DFT results

## CHCC(O)CCHCHC(a) → CCHCHCC(C)O(a) + CH(a) on the iridium (111) surface
harmonic transition-state theory on rev-vdW-DF2 results
remark: this method missed its lab check on barriers
base-10 logarithm of the forward reaction rate constant in s⁻¹ at 200 °C: 0.3
base-10 logarithm of the forward reaction rate constant in s⁻¹ at 300 °C: 2.5
base-10 logarithm of the forward reaction rate constant in s⁻¹ at 400 °C: 4.2
log10 of the backward rate constant in site⁻¹ s⁻¹ at 300 °C and unit coverages: -0.3

## CO adsorption complex on clean Pd(111), molecularly adsorbed at 0.95 per nm²
r²SCAN+rVV10 results
net charge of the adsorbed species by Bader partitioning: -0.23 e
change in work function on adsorption (ΔΦ): 0.28 eV

## zirconium silicide (ZrSi2) in Cmcm, no. 63, interstitial Si
r2SCAN results
remark: not checked against measurements
effective E_f of the defect in stoichiometric material at 300 °C: 2.90 eV

## gaseous SiF(NMe2)3, name: tris(dimethylamino)fluorosilane
binary-encounter-Bethe (BEB) theory on Hartree-Fock orbitals with an ωB97M-V threshold results
remark: not checked against measurements
peak value of the total electron ionisation cross-section Q_ion: 26.7 Å²
electron impact energy at maximum σ_ion: 78 eV